Mg6YAg4 (space group P-6m2), In substituting for Mg (13-fold site), 1 in 18 by r2SCAN -> density of states within about 0.4 eV of the Fermi energy 0.406 states/eV per atom
tetragonal Cu₄HfSc₅ (space group P4/mmm), Zr-for-Hf substitution (Zr_Hf), sublattice concentration 1/4 by PBEsol -> density of states within about 0.4 eV of the Fermi energy 0.933 states/eV per atom
Hf2TaRu (space group P4/mmm) by HSE06 -> density of states within about 0.4 eV of the Fermi energy 0.687 states/eV per atom
orthorhombic La₂Pd₃Sn₄Ti (space group C222), Pb-for-Sn substitution (Pb_Sn) (site 2 of 3), sublattice concentration 1/12 by r2SCAN -> density of states within about 0.4 eV of the Fermi energy 0.509 states/eV per atom
orthorhombic AlGeMo (space group Fmm2) by HSE06 -> density of states within about 0.4 eV of the Fermi energy 0.452 states/eV per atom
monoclinic CrMnV₃ (space group C2/c), Re-for-Mn substitution (Re_Mn), sublattice concentration 1/6 by HSE03 -> density of states within about 0.4 eV of the Fermi energy 0.602 states/eV per atom
monoclinic AlGe₇Hf₄ (space group C2), Zn-for-Al substitution (Zn_Al), sublattice concentration 1/4 by r2SCAN+SOC -> density of states within about 0.4 eV of the Fermi energy 0.215 states/eV per atom
cubic AsNi₂ (space group Fm-3m) by HSE06 -> density of states within about 0.4 eV of the Fermi energy 0.597 states/eV per atom